In-doped wurtzite AlN with In on 33.3% of cation sites, (0001) film at 0% biaxial strain, one quasi-random Al32In16N48 cell; DFT (LDA) (remark: the same calculation in r2SCAN+rVV10 missed its lab check); piezoelectric coupling coefficient kt^2 5.5 %
Y-doped wurtzite GaN with Y on 4.17% of cation sites, stress-free, one quasi-random Ga46Y2N48 cell; hybrid DFT (HSE06) (remark: not checked against measurements); piezoelectric coupling coefficient kt^2 2.3 %
La-doped wurtzite Al0.67Sc0.33N with La on 2.08% of cation sites, stress-free, one quasi-random Al31Sc16LaN48 cell; DFT (LDA) (remark: the same calculation in r2SCAN+rVV10 missed its lab check); piezoelectric coupling coefficient kt^2 24.2 %
Sb-doped wurtzite GaN with Sb on 4.17% of cation sites, stress-free, one quasi-random Ga46Sb2N48 cell; hybrid DFT (HSE06) (remark: not checked against measurements; functionals disagree widely); piezoelectric coupling coefficient kt^2 0.3 %
ZnO (wurtzite), stress-free; hybrid DFT (HSE06) (remark: not checked against measurements); piezoelectric coupling coefficient kt^2 7.1 %
Cd-doped wurtzite ZnO with Cd on 25% of cation sites, stress-free, one quasi-random Zn36Cd12O48 cell; DFT (LDA) (remark: not checked against measurements; the gap is narrow, which makes responses unsure); piezoelectric coupling coefficient kt^2 9.0 %
wurtzite AlN with O on 6.25% of the anion sites and compensating vacancies on 2.08% of the cation sites, (0001) film at 0% biaxial strain, Al47N45O3 cell; DFT (PBEsol) (remark: the same calculation in r2SCAN+rVV10 missed its lab check); piezoelectric coupling coefficient kt^2 7.6 %
wurtzite GaN alloyed with Zn and Ta at 8.33% and 4.17% of the cation sites, respectively, stress-free, one quasi-random Ga42Zn4Ta2N48 cell; hybrid DFT (HSE06) (remark: not checked against measurements); piezoelectric coupling coefficient kt^2 1.9 %
wurtzite AlN with Be on 16.7% of the cation sites and Hf on 16.7% of the cation sites, stress-free, one quasi-random Al32Be8Hf8N48 cell; hybrid DFT (HSE06) (remark: the same calculation in r2SCAN+rVV10 missed its lab check); piezoelectric coupling coefficient kt^2 15.8 %
Y-doped wurtzite AlN with Y on 16.7% of cation sites, (0001) film at 0% biaxial strain, one quasi-random Al40Y8N48 cell; DFT (LDA) (remark: the same calculation in r2SCAN+rVV10 missed its lab check); piezoelectric coupling coefficient kt^2 11.9 %
Yb-doped wurtzite AlN with Yb on 16.7% of cation sites, stress-free, one quasi-random Al40Yb8N48 cell; r2SCAN+rVV10 (remark: this method missed its lab check); piezoelectric coupling coefficient kt^2 11.1 %
Ga-doped wurtzite Al0.75Sc0.25N with Ga on 8.33% of cation sites, (0001) film at 0% biaxial strain, one quasi-random Al32Sc12Ga4N48 cell; DFT (r2SCAN) (remark: the same calculation in r2SCAN+rVV10 missed its lab check); piezoelectric coupling coefficient kt^2 13.3 %
wurtzite Al0.75Sc0.25N:O with 6.25% anion-site substitution and 2.08% of cation sites vacant for charge compensation, stress-free, one quasi-random Al35Sc12N45O3 cell; r2SCAN+rVV10 (remark: this method missed its lab check); piezoelectric coupling coefficient kt^2 14.1 %
Y-doped wurtzite Al0.75Sc0.25N with Y on 16.7% of cation sites, (0001) film at -2% biaxial strain, one quasi-random Al28Sc12Y8N48 cell; DFT (LDA) (remark: the same calculation in r2SCAN+rVV10 missed its lab check); piezoelectric coupling coefficient kt^2 16.4 %
wurtzite Al0.75Sc0.25N alloyed with Ca and Hf at 2.08% and 2.08% of the cation sites, respectively, stress-free, one quasi-random Al34Sc12HfCaN48 cell; DFT (PBEsol) (remark: the same calculation in r2SCAN+rVV10 missed its lab check); piezoelectric coupling coefficient kt^2 18.0 %
Gd-doped wurtzite Al0.75Sc0.25N with Gd on 16.7% of cation sites, stress-free, one quasi-random Al28Sc12Gd8N48 cell; hybrid DFT (HSE06) (remark: the same calculation in r2SCAN+rVV10 missed its lab check); piezoelectric coupling coefficient kt^2 17.9 %